DFT results

OH-terminated α-cristobalite SiO2(101) with 4.9 OH nm⁻² as single silanols, reaction O-SnBr3* + NH3 → O-SnBr2(NH2)* + HBr (co-reactant's ligand exchange; following O-H* + SnBr4 → O-SnBr3* + HBr; the grafted Sn is bonded to one O of the surface), 1.63 nm² cell
functional: r2SCAN+rVV10
pre-reaction HOMO level of the slab relative to E_vac: -8.02 eV
pre-reaction slab LUMO (vs. vacuum): -3.98 eV
change in outward dipole moment per cell from the initial surface to the transition state: -0.10 e Å